Computed values

compound; space group; system; functional; lattice strain perpendicular to the (0001) planes [%]
HfMoN2; P-6m2; +1.5% biaxial strain in the (0001) plane; PBEsol; -1.236
AsClTi; P3m1; +3% biaxial strain parallel to (0001); PBE+D3(BJ); -1.370
CuFeC2O6; R-3; -0.75% biaxial strain in the (0001) plane; PBE; 0.796
ScIn3O6 (scandium indium oxide); R3; +3% biaxial strain parallel to (0001); PBEsol; -3.022
GeSi3; P3m1; -1.2% biaxial strain in the (0001) plane; PBEsol; 0.419
As3BiMg6; R-3m; -0.75% biaxial strain parallel to (0001); PBEsol; 0.922
C2SiTa; P63mc; +1.5% biaxial strain parallel to (0001); PBEsol; -0.807
Nb4VN5 (niobium vanadium nitride); P-6m2; +1% biaxial strain parallel to (0001); PBEsol; -0.350
Nb-Zn compound Nb6Zn7; R-3m; -1.5% biaxial strain parallel to (0001); LDA; 1.105
VMoN2 (vanadium molybdenum nitride); P-6m2; -1% biaxial strain parallel to (0001); PBEsol; 0.511
Sn2S3Te; P3m1; +1.2% biaxial strain in the (0001) plane; PBE+D3(BJ); -0.970
LiAlSn2O6 (lithium aluminum tin oxide); R3; -1.2% biaxial strain parallel to (0001); PBEsol; 0.766